Computed values

α-cristobalite SiO2(101) with 4.9 single silanols per nm², band of the symmetric C-H stretch of CH3 bonded to Si (2 modes per cell) at the reacting site after the step O-H* + SiMe3(NEt2) → O-SiMe2(NEt2)* + CH4, 1.6 nm² cell by PBEsol (remark: not checked against measurements; the product may have lower forms) → surface-normal component of the infrared intensity per cell 6.3 km/mol